## Re in P63/mmc, neutral Re vacancy
r2SCAN meta-GGA results
remark: not checked against measurements
energy of formation: 3.25 eV

## CH3C(CH2)CH2* on Ru(10-11)
rev-vdW-DF2 results
remark: this method missed its lab check
ΔE_f [CH4(g)/H2(g) reference]: 1.75 eV

## Al(CH3CH(CH2)CH3)Cl surface species on Al3Sc(111) whose outermost layer consists of Al and Sc atoms
rev-vdW-DF2 results
remark: this method missed its lab check
formation energy referenced to solid Al and gas-phase CH4, HCl and H2: 0.01 eV

## interstitial F in amorphous In-Ga-Zn oxide (In:Ga:Zn = 1:3:2), at a site where it rests at charge -1 as a fluoride ion, with F bonded to In at 2.24 Å, Ga at 2.26 Å, Fermi level at the conduction band minimum, against ½F2
r2SCAN meta-GGA results
remark: a learned potential made the glass; not checked against measurements; one site in one model
ΔE_f (charge -1): -3.49 eV

## Ni(cyclo[C(CHCH3)CHCHCHCH]) adsorbed on Al/Ni-terminated NiAl(110)
r2SCAN+rVV10//rev-vdW-DF2 results
remark: the same calculation in rev-vdW-DF2 missed its lab check
formation energy relative to Ni(s), CH4(g) and H2(g): 7.84 eV

## interstitial F in amorphous In-Ga oxide (In:Ga = 1:5), at a site where it rests at charge -1 as a fluoride ion, with F bonded to Ga at 1.96 Å, In at 2.23 Å, Fermi level at the conduction band minimum, against ½F2
HSE06 hybrid DFT results
remark: a learned potential made the glass; not checked against measurements; one site in one model
ΔE_f (charge -1): -3.24 eV

## chlorine substituting for oxygen in amorphous indium gallium zinc oxide (In:Ga:Zn = 4:2:3), O site, pre-defect bonds to In of 2.07/2.10/2.17 Å, E_F = E_C, vs. ½Cl2 and ½O2
DD-PBE0 results
remark: a learned potential made the glass; not checked against measurements; one site in one model
ΔE_f (charge +1): 1.46 eV

## NH2 on C/Rh(111) at an C precoverage of 4.0 atoms/nm², periodic surface cell of 1.01 square nanometres
optB88-vdW//rev-vdW-DF2 results
remark: the same calculation in rev-vdW-DF2 missed its lab check on clean surfaces
ΔE_f [NH3(g)/H2(g) reference]: -0.32 eV
change in adsorption energy relative to the clean surface (positive = weaker binding): 0.16 eV

## SiC adsorbate on the Al/Rh-terminated RhAl(110) facet
RPBE//rev-vdW-DF2 results
remark: the same calculation in rev-vdW-DF2 missed its lab check
formation energy w.r.t. CH4(g) + SiH4(g) + H2(g): 2.64 eV

## c-C(CH2CH3)CH2CH2CHCH/Co(0001)
rev-vdW-DF2 results
remark: this method missed its lab check
ΔE_f [CH4(g)/H2(g) reference]: 5.15 eV

## CHC(O)CF2O* on Cu(111)
optB88-vdW//rev-vdW-DF2 results
remark: the same calculation in rev-vdW-DF2 missed its lab check
formation energy relative to CH4(g), H2O(g), HF(g) and H2(g): 5.75 eV

## CHCC on Si-terminated TaSi2(10-12)
r2SCAN+rVV10//rev-vdW-DF2 results
remark: the same calculation in rev-vdW-DF2 missed its lab check; the surface itself rearranges
ΔE_f [CH4(g)/H2(g) reference]: 4.07 eV

## substitutional nitrogen impurity (N_O) in amorphous InGaZnO4, Fermi level at the conduction band edge, reference states ½N2 and ½O2, oxygen site with original nearest neighbors Ga (2.02 Å) and In (2.11, 2.16, 2.29 Å)
HSE06 hybrid DFT results
remark: a learned potential made the glass; not checked against measurements, and a related check on crystals missed; one site in one model
ΔE_f (charge -1): 3.96 eV

## CH2CHC* on Mo(321)
optB88-vdW//rev-vdW-DF2 results
remark: the same calculation in rev-vdW-DF2 missed its lab check
ΔE_f [CH4(g)/H2(g) reference]: 1.60 eV

## adsorbed SiHCl on the silicon-terminated (210) surface of TiSi (indexed with b < c < a)
rev-vdW-DF2 results
remark: this method missed its lab check
formation energy w.r.t. SiH4(g) + HCl(g) + H2(g): -1.63 eV

## Cl_O defect in a-In-Zn-O (In/Zn = 1/1), at an O site originally bonded to Zn at 1.96 Å, In at 2.09 Å, In at 2.14 Å, Zn at 2.22 Å, Fermi level at the conduction band minimum, against ½Cl2 and ½O2
r2SCAN meta-GGA results
remark: a learned potential made the glass; not checked against measurements; one site in one model
ΔE_f (charge +1): 0.61 eV